{"formula": "MnPt2Ni2", "sg": "C2/m", "xc": "SevenNet-0 (machine-learned potential)", "remark": "not the ground state", "arithmetic mean of the Voigt and Reuss shear moduli [GPa]": 40.04, "Young's modulus E in the Hill approximation [GPa]": 110.1, "Hill-averaged Poisson ratio": 0.375, "polycrystalline longitudinal sound velocity [km s⁻¹]": 3.760, "aggregate shear-wave velocity VS [km s⁻¹]": 1.683, "Debye temperature from elastic constants [K]": 239.1}
{"formula": "rhombohedral NaLu2NbO6", "sg": "R3, no. 146", "xc": "hybrid DFT (HSE06)", "computed minimum direct energy gap [eV]": 5.554, "arithmetic mean of the Voigt and Reuss shear moduli [GPa]": 59.43, "Young's modulus E in the Hill approximation [GPa]": 150.9, "C11 [GPa]": 224.7, "C12 [GPa]": 101.8, "C13 [GPa]": 51.05}
{"formula": "LiTlBr2", "sg": "Cmcm", "xc": "r²SCAN+rVV10+SOC", "computed VBM–CBM gap [eV]": 3.07}
{"formula": "orthorhombic SnGeMo2O8", "sg": "Imm2, no. 44", "xc": "optB86b-vdW", "remark": "not the ground state; doubtful: it includes the strain energy of another functional's geometry", "E_form [eV atom⁻¹]": -1.88}
{"formula": "tetragonal SrMgAgSn2", "sg": "I-4m2, no. 119", "case": "-3% uniaxial strain along [001]", "xc": "SevenNet-l3i5 (machine-learned potential)", "remark": "without LO-TO splitting", "ω_max(Γ) [cm⁻¹]": 207}
{"formula": "cubic WIrTiAl", "sg": "F-43m, no. 216", "xc": "hybrid DFT (HSE06)", "C44 [GPa]": 123.1, "largest on-site spin moment [μB]": 1.397, "Hill-averaged Poisson ratio": 0.301, "polycrystalline longitudinal sound velocity [km s⁻¹]": 5.388, "aggregate shear-wave velocity VS [km s⁻¹]": 2.875, "Debye temperature from elastic constants [K]": 388.2}
{"formula": "AgAlC4N4", "sg": "P-43m", "xc": "DFT (PBEsol)", "computed minimum direct energy gap [eV]": 3.868}
{"formula": "tetragonal Fe3Co4Ge", "sg": "P4/mmm, no. 123", "case": "at 2 GPa", "xc": "DFT (r2SCAN)", "magnetic moment per atom [μ_B/atom]": 1.97}